Hf$_{0.5}$Zr$_{0.5}$O$_2$ in the orthorhombic Pbcn structure with 18.8% Sn substitution on the cation sublattice, no applied stress, one SQS realization with cell contents Hf$_{13}$Zr$_{13}$Sn$_6$O$_{64}$ by HSE06 on r2SCAN+rVV10 geometries (remark: not checked against measurements) => offset of the highest occupied level from that of the polar Pca2_1 phase, aligned at the anions -0.36 eV, ΔE$_{CBM}$ vs polar Pca21 phase (anion alignment) 0.16 eV
O vacancy in low-density a-InGaZnO$_4$ (density 5.53 g/cm³), independent structural model 3 with 168 atoms by DD-PBE0 + transition-state theory with r2SCAN prefactors (remark: a learned potential made the glass; not checked against measurements; corrected for the glass's own relaxation) => lg(D / cm² s⁻¹) at 100 °C for q = +2 -18.6, lg(D / cm² s⁻¹) at 200 °C for q = +2 -15.1, lg(D / cm² s⁻¹) at 300 °C for q = +2 -12.8, lg(D / cm² s⁻¹) at 400 °C for q = +2 -11.2
bare C54 TiSi$_2$(001) surface, reaction HfCl4 → HfCl3* + Cl* at a full inhibitor layer of butanal (bound by butanal → C4H7O* + H*; 3.8 per nm²), less one molecule per cell,, 1.57 nm² surface unit cell by r2SCAN+rVV10 (remark: other bonds change too; the inhibitors move aside, over an unknown barrier; the slab has a lower form) => q$_{Bader}$ of the reacting Ti atom at the transition state 1.38 e, q$_{Bader}$ of the reacting Hf atom at the transition state 2.27 e, q$_{Bader}$ of the reacting Cl atom at the transition state -0.64 e
bare Mo(110), reaction C2H5S* + H2 → C2H6S + H* at a full inhibitor layer of diethyl sulfide (bound by Et2S → C2H5S* + C2H5*; 2.6 per nm²), 1.54 nm² cell by r2SCAN+rVV10 (remark: this method missed its lab check on layers' densities and losses; the reference surface relaxed to a lower form) => ΔE$_r$ for forming the adsorbed products from the non-interacting reactants 0.26 eV, reaction energy to the fully separated products, referenced to the separated reactants 1.87 eV, gaseous product desorption energy 1.61 eV
amorphous In-Ga-Zn oxide (In:Ga:Zn = 2:1:2), O atom (neighbours Ga at 1.88 Å (which has 5 O), Zn at 1.99 Å (4 O), In at 2.09 Å (5 O)), defect-free, quenched sample 1, 1 eV broadening, energy scale calibrated to ZnO's measured peak by r2SCAN with a full core hole (remark: such values missed their lab check; a learned potential made the glass) => oxygen K-edge XAS onset (0.25 Mb cross-section threshold) 531.63 eV, intensity-weighted mean energy of the O K-edge absorption (528–548 eV) 538.41 eV, O K-edge XAS peak position (1st of 3 peaks) 534.0 eV, O K-edge absorption peak energy (2nd of 3 peaks) 535.5 eV, position of the 3rd of 3 oxygen K-edge X-ray absorption peaks 542.8 eV
OH-terminated α-quartz SiO$_2$(0001) with 9.7 OH nm⁻² as geminal silanols, C atom (in C12H33N4Zr; bonded to 2 H, N and C; C-N 1.48 Å, C-C 1.51 Å) of reacted Zr(NEtMe)4 (turned into C12H33N4Zr (with H from the slab, on O)), θ = 0.70 nm⁻² by PBEsol ΔSCF on r2SCAN+rVV10 geometries (remark: not checked against measurements; other products may be lower) => core-level C 1s binding-energy shift (relative to C bonded to 2 H, N and C in gaseous Zr(NEtMe)4) 0.70 eV
gas-phase reaction ZnH(NEtMe) → Zn + HNEtMe by CCSD(T)//PBE0-D3(BJ) (remark: not checked against measurements) => one-step activation enthalpy at 298 K 234.4 kJ/mol
Al$_2$O$_3$ in the amorphous state, reaction Al-O + H2S → Al-SH + H-O of one molecule with one Al-O bond, for one representative 1.75 Å Al–O bond, attacked Al coordinated by 4 O, leaving O by 3 Al, at 123° and 132° to the breaking bond by r2SCAN+rVV10 (remark: a learned potential made the glass; other bonds change too; the attacked bond doesn't fully break) => ΔE$_{ZPE}$ at the TS (vs. free gas + empty glass) 0.14 eV, ZPE correction to ΔE$_{rxn}$ (relative to the separated gas molecule and glass) 0.18 eV